Calculated properties

r2SCAN+DMFT at 600 K with a fixed double counting, paramagnetic, with an assumed rate for phonons run on FeIr3 (Pm-3m) (remark: with mostly assumed scattering) finished: ρ_DMFT(600 K) = 11 μΩ-cm, DFT+DMFT thermopower S(600 K) = 1.1 uV/K